{"formula": "CH₃CH(CH₃)OH(ads) → CH₃CH(CH₃)O(ads) + H(ads) on Mo(110) at a (CH₃)₃CN precoverage of 2.9 nm⁻²", "case": "1.75 nm² cell", "xc": "rev-vdW-DF2", "O-H bond length in the transition state (breaking bond) [Å]": 1.19, "magnitude of the imaginary vibrational wavenumber at the saddle point, slab kept rigid [cm-1]": 1184, "net adsorbate charge at the transition state from Bader analysis [e]": -0.38, "E_ZPE(TS) − E_ZPE(IS) [eV]": -0.16}
{"formula": "a 3-atom W cluster on bare monoclinic ZrO2(-111)", "case": "lowest heaped or upright form", "xc": "r2SCAN+rVV10", "r_min(W-W) within the cluster [Å]": 2.28, "shortest adsorbate–O(surface) distance [Å]": 2.09, "net Bader charge of the cluster [e]": 0.69, "Hirshfeld net spin population N↑ − N↓ of the cluster [μB]": 0.0, "energy to detach the cluster from the support with its shape held frozen (positive if bound) [eV]": 5.98}
{"formula": "Ga-Zn-O in the amorphous phase (Ga:Zn at. ratio 1:1)", "case": "O atom (bonded to 2 Ga and 1 Zn; 3.11 Å from the defect) at interstitial H (charge -1; as a hydroxyl; nearest metals Ga at 2.3 Å, Zn at 2.4 Å, Zn at 2.6 Å, Zn at 2.7 Å and Zn at 2.9 Å)", "xc": "LAK on r2SCAN geometries", "remark": "such values missed their lab check; a learned potential made the glass; metals trap two of the electrons", "¹⁷O quadrupole coupling C_Q (eQV_zz/h) [MHz]": 4.72}
{"formula": "hafnium zirconate", "sg": "Pc", "case": "Y incorporated on the Zr sublattice complexed with La incorporated on the Hf sublattice, an ordered alloy, in its lowest form at each charge", "xc": "HSE06", "remark": "the pair may not be bound; not checked against measurements", "relaxation volume in charge state -2 with the Fermi level at the valence band maximum [Å³]": 21.9, "V_rel (q = -2, EF = CBM) [Å³]": 18.4, "change in formation energy per unit tensile biaxial strain in the (001) plane for charge state -2 with the Fermi level at the valence band maximum [meV/%]": -378, "slope of defect formation energy vs. tensile strain, uniaxial stress along [100], charge -2, Fermi level at the valence band edge [meV/%]": -65}
{"formula": "F⁻-induced Hf–O bond scission in the HfO₂ model cluster HfF₃-OHf(OH)₃ in water", "case": "3 further explicit waters, etchant at 1 mol/L, a path on which the metal first binds the new group", "xc": "r2SCAN-D4/SMD//B3LYP-D4", "remark": "this method missed its lab check; the change with temperature is unreliable; the metal has fewer neighbors than in many solids, so may react far more easily than its film; the metal may hold too few waters; ωB97M-V's barriers on metals are below measured ones; forms with a further bridge, which can be much lower, were left out", "log10 of the reaction rate per bond in 1/s from the Eyring equation at 80 °C with 1 M etchant": 2.9}
{"formula": "AlAs (F-43m) with C on 1.56% of the Al sites (3.4×10²⁰ cm⁻³)", "case": "periodic array of neutral dopants, at the undoped r2SCAN lattice, no spin-orbit coupling", "xc": "r²SCAN", "remark": "not checked against measurements", "folding-corrected conduction band slope dE/dk relative to the undoped band's, at the energy one electron per dopant would fill up to": 0.87, "unfolded conduction-band spectral weight at the Fermi level expected for one electron per dopant [%]": 82, "relative C weight in conduction-band states at the one-electron-per-dopant filling level [%]": 7.6, "projected weight of the undoped conduction band on the atom to be replaced, at the level one electron per dopant would reach [%]": 0.9}
{"formula": "reactant complex of the protolysis reaction Zr(N(CH₃)₂)4 + HCOOH → Zr(N(CH₃)₂)3(HCOO) + HN(CH₃)₂ in the gas phase", "case": "singlet", "xc": "PW6B95-D3(BJ)//ωB97X-D3(BJ)", "remark": "not checked against measurements", "relative enthalpy at 298 K (vs. separated reactants) [kJ mol⁻¹]": -44.4}
{"formula": "oxygen interstitial (O_i) in the vicinity of the SiO₂–4H-SiC(1-100) interface", "case": "1.8 Å into the 4H-SiC from interface 2, bonded to 1 C + 1 Si at charge +2, bonded to 3 Si at charge -2", "xc": "HSE06", "remark": "one site in one model; includes a wider rearrangement of the stack; the defect moves or rebonds away from this site; this method missed its lab check", "effective correlation energy U (negative for negative-U behavior), charge state +1 [eV]": -0.03, "effective correlation energy U (negative for negative-U behavior), charge state 0 [eV]": 5.62, "effective correlation energy U (negative for negative-U behavior), charge state -1 [eV]": -3.11}
{"formula": "surface-hydroxylated alpha-Al₂O₃(0001) with bridged OH groups at an areal density of 15.3 nm⁻²", "case": "ordered monolayer of the aminosilane C15H35NOSi (O-H* + R-SiMe2(NMe2) → O-SiMe2R* + HNMe2, R = 11-hydroxyundecyl), 2.04 molecules per nm², 2 per cell", "xc": "rev-vdW-DF2", "remark": "not checked against measurements", "SAM formation energy per molecule vs the unfunctionalized surface and gas-phase precursor (negative if exothermic) [eV]": -1.14, "SAM formation energy per area vs the unfunctionalized surface and gas-phase precursor (favorable when negative) [eV/nm²]": -2.3}
{"formula": "wurtzite GaN", "sg": "P63mc", "case": "Sn on Ga's site next to a vacancy of N, charge +1, spin 1/2, about C1 symmetry", "xc": "PBEsol on HSE06 geometries", "total spin population on the Ga atoms [electrons]": 0.49, "total spin population on the N atoms [electrons]": 0.39, "total spin population on the Sn atoms [electrons]": 0.12}
{"formula": "zircon-type hafnium orthosilicate", "case": "Au incorporated on the Si sublattice", "xc": "HSE06", "nearest-neighbor Au-O distance (charge state -2) [Å]": 1.91, "off-center distance of the Au dopant, charge state -2 [Å]": 0.70, "nearest-neighbor Au-O distance (charge state -3) [Å]": 1.93, "off-center distance of the Au dopant, charge state -3 [Å]": 0.89}
{"formula": "H₂ adsorbate on Si(111) with a complete Si–CH₃ termination layer", "case": "coverage 0.87 per nm², intact", "xc": "RPBE-D3//r2SCAN+rVV10", "remark": "not checked against measurements", "Ead (negative values indicate attraction to the surface) [eV]": -0.05}
{"formula": "gaseous BCl3(OMe2)", "case": "name: trichloro(dimethyl ether)boron", "xc": "binary-encounter-Bethe (BEB) theory on G0W0 levels//ωB97X-D3(BJ)", "remark": "not checked against measurements", "12 eV total electron ionisation (EI) cross-section [Å²]": 0.474, "15 eV total electron ionisation (EI) cross-section [Å²]": 2.71, "20 eV total electron ionisation (EI) cross-section [Å²]": 7.15, "30 eV total electron ionisation (EI) cross-section [Å²]": 13.6, "50 eV total electron ionisation (EI) cross-section [Å²]": 18.9, "70 eV total electron ionisation (EI) cross-section [Å²]": 19.9}
{"formula": "amorphous SiO₂ containing 1.4 free OH per nm²", "case": "ligand transfer O* + Hhfac → O-H* + hfac*, which hands hfac to a top Si atom (originally bonded to 4 O), 1.45 nm² cell", "xc": "rev-vdW-DF2//r2SCAN+rVV10", "remark": "not checked against measurements; another Si also takes a fifth neighbour, which the equation doesn't show; one patch of a glass that a learned potential made; the site is in a strained three-membered ring; the surface is metastable, as it has a lower form", "reaction energy from the separated reactants to the product, in the surface's lowest form found [eV]": -1.21}
{"formula": "m-hafnium dioxide", "case": "Zr incorporated on the Hf sublattice complexed with Si incorporated on the Hf sublattice, charge -1, spin 1/2, about C1 symmetry, nucleus: Si with 3 O at 1.67 to 1.70 Å, part of the defect and with the most spin", "xc": "HSE06", "Voronoi atomic spin population ρ [electrons]": 0.611, "site-projected net spin of s character (PAW sphere) [electrons]": 0.186, "l = 1 component of the spin population in the atom's PAW sphere [electrons]": 0.175, "d-orbital spin population in the atom's PAW sphere [electrons]": 0.006}
{"formula": "[Pt(C₂H₄NO₂)₂](aq)", "case": "square planar, singlet, ligand bound by 2 amine N and 2 carboxyl O; ligand, in any protonation state: glycinate", "xc": "B3LYP-D4/C-PCM with no outer waters", "bond distance between the platinum centre and the carboxyl O donor atom [Å]": 2.042, "distance from the Pt center to the coordinated amine nitrogen [Å]": 2.047}
{"formula": "Ga-Zn-O in the amorphous phase (Ga:Zn at. ratio 1:5)", "case": "O atom (bonded to 1 Ga and 2 Zn; 3.95 Å from the defect) at interstitial H (charge +1; as a hydroxyl; nearest metals Zn at 2.4 Å, Zn at 2.4 Å, Zn at 2.5 Å, Zn at 2.6 Å and Zn at 2.8 Å)", "xc": "r²SCAN", "remark": "not checked against measurements; a learned potential made the glass; includes a lasting rearrangement of the glass; without the cell's charged background, about 0.2 eV higher per unit of positive charge; with the core hole its sign may differ", "ΔEB(O 1s, initial state) with respect to the pristine-film O average [eV]": -0.47, "initial-state oxygen 1s core-electron binding energy minus that of the same atom without the defect [eV]": -0.23}
{"formula": "4H-carborundum", "sg": "P6₃mc", "case": "Cd incorporated on the Si sublattice, 4H polytype, charge -2, on the Si site with 4 C at 1.88 to 1.89 Å, atom: C with 3 Si at 1.81 Å and 1 Cd at 2.15 Å, 2.2 Å from the defect", "xc": "PBEsol ΔSCF on r2SCAN geometries", "remark": "such values missed their lab check", "C 1s XPS chemical shift vs. the equivalent site in the defect-free crystal [eV]": -1.64, "C 1s core-level binding energy shift relative to the average over C sites in the perfect crystal [eV]": -1.62}
{"formula": "InP (F-43m) with Tl on 6.25% of the In sites (1.2×10²¹ cm⁻³)", "case": "periodic array of neutral dopants, at the undoped r2SCAN+rVV10 lattice, no spin-orbit coupling", "xc": "r²SCAN", "remark": "not checked against measurements", "doping-induced valence band edge shift (aligned at the host cores) [eV]": 0.029, "valence-band-edge spectral weight after doping [%]": 99, "Tl character at the top of the valence band [%]": 1.9, "CBM shift upon doping, with host-core alignment [eV]": -0.084, "retained spectral weight at the conduction band minimum (CBM) [%]": 98, "Tl character of the CBM [%]": 5.3}
{"formula": "glassy Ga₂O₃", "case": "O atom (bonded to 3 Ga; 2.44 Å from the defect) at interstitial H (charge -1; as H on metal; nearest metals Ga at 1.6 Å, Ga at 1.9 Å, Ga at 2.9 Å, Ga at 3.0 Å and Ga at 3.4 Å)", "xc": "r²SCAN", "remark": "such values missed their lab check; a learned potential made the glass; usually not the lowest form at this charge; includes a lasting rearrangement of the glass", "¹⁷O quadrupole coupling C_Q (eQV_zz/h) [MHz]": 6.34, "asymmetry ηQ of the quadrupole coupling tensor": 0.51}
{"formula": "amorphous mixed oxide of indium, gallium and zinc in the atomic proportions 2:1:2", "case": "Zn atom (bonded to 4 O; 3.81 Å from the defect) at interstitial H (charge -1; as a hydroxyl; nearest metals Zn at 2.6 Å, In at 2.6 Å, In at 2.9 Å, In at 2.9 Å and In at 3.0 Å)", "xc": "r²SCAN", "remark": "not checked against measurements; a learned potential made the glass; it may ionize in a larger cell; metals trap two of the electrons, and in HSE06 such forms are almost never as stable as charge +1; without the cell's charged background, about 0.2 eV higher per unit of positive charge; with the core hole its sign may differ", "ΔEB(Zn 1s, initial state) with respect to the pristine-film Zn average [eV]": 0.08, "initial-state zinc 1s core-electron binding energy minus that of the same atom without the defect [eV]": -0.02}
{"formula": "As on the Si site at the tetragonal MoSi₂(110)/N-terminated wurtzite AlN(000-1) coincidence interface", "case": "one solute atom per 0.71 nm², matched at 4:9 surface cells, rotated by 0.1°, AlN strained by -2.8% and -3.1%", "xc": "r²SCAN", "remark": "not checked against measurements; an idealized interface, with no sites tried inside the AlN; the conductor would break within itself first; the fracture surfaces are metastable", "EFS^seg, bulk MoSi₂ substitutional site to MoSi₂ fracture surface (negative if bound) [eV]": -1.83}
{"formula": "H-covered Si₀.₅Ge₀.₅(100)(2×1) (two H per dimer, one on each atom)", "case": "recoil ejection of Si from the surface, kick along the outward normal to the Si atom, which has 3 Si-Ge and 1 Si-Si bonds to the surface and lies 2.69 Å below the highest atom, 1.22 nm² cell at 0 K, one trajectory after a recoil of 11.6 eV", "xc": "r2SCAN molecular dynamics", "backward pull on the Si atom 56.05 fs into the trajectory [eV/Å]": 1.87, "backward pull on the Si atom 68.57 fs into the trajectory [eV/Å]": 1.27, "backward pull on the Si atom 81.77 fs into the trajectory [eV/Å]": 1.10, "backward pull on the Si atom 99.37 fs into the trajectory [eV/Å]": 0.88, "backward pull on the Si atom 119.17 fs into the trajectory [eV/Å]": 0.64, "backward pull on the Si atom 145.57 fs into the trajectory [eV/Å]": 0.31}
{"formula": "β-phase Si₃N₄ (0001) surface with areal densities of 6.0 NH₂/nm² and 6.0 NH/nm²", "case": "band of the antisymmetric N-H stretch of NH2 bonded to Si (one mode per cell) at the reacting site after the step N-HfCl(NH2)2* + NH3 → N-Hf(NH2)3* + HCl (earlier: HfCl4 binds at N-H and loses Cl as HCl, then NH3 replaces the grafted group's Cl with NH2, releasing HCl (twice)), 1.5 nm² cell", "xc": "PBEsol", "remark": "not checked against measurements; the product may have lower forms; rough, from few k-points", "sum of the two in-plane components of the infrared intensity per cell [km/mol]": 33}